| formula | symmetry | system | functional | frequency at 50% cumulative lattice thermal conductivity for 100 nm grains [cm-1] | frequency at 90% cumulative lattice thermal conductivity for 100 nm grains [cm-1] |
|---|---|---|---|---|---|
| Rb2NaFeF6 | Fm-3m, No. 225 | at 300 K | r2SCAN+U | 54 | 236 |
| γ-MnO2 | C2/m | at 600 K | r2SCAN+U | 166 | 343 |
| MgNiF4 | I41md, No. 109 | at 300 K | r2SCAN+U | 118 | 264 |
| Fe(SeO4)F | C2/c, No. 15 | at 600 K | r2SCAN+U | 78 | 326 |
| BiCoSbO6 | P42nm, No. 102 | at 300 K | r2SCAN+U | 87 | 207 |
| Ag2ScAlO4 | P-3m1, No. 164 | at 600 K | r²SCAN | 148 | 361 |
| BaYbSi4N7 | P63mc, No. 186 | at 600 K | r²SCAN | 81 | 458 |
| grattarolaite (Fe3O3(PO4)) | R3m | at 300 K | r2SCAN+U | 84 | 239 |
| FeAlF6 | R-3, No. 148 | at 600 K | r2SCAN+U | 103 | 333 |
| Mg3MnTe4 | Pmn21, No. 31 | at 300 K | r2SCAN+rVV10 | 45 | 83 |
| IrTe6Br3 | R-3c, No. 167 | at 300 K | r2SCAN+rVV10 | 47 | 106 |
| Cu3VTeS3 | R3m, No. 160 | at 600 K | r²SCAN | 48 | 72 |